Simulation summary

Formula  System  Functional  Remark  Minimum interatomic distance to W [Å]
an extra W atom in hydrogenated amorphous silicon carbide (SiC:H) with 42% H  charge 0, mean over cells' lowest sites  r2SCAN meta-GGA  this method missed its lab check; the glass is a bond-switching model  1.69